Calculated properties

r2SCAN meta-GGA run on Mg3RhGa2 (space group Immm) finished: spectral width of the hyperbolic regime = 0.00 eV, mean interband ε″ (800–2500 nm) = 30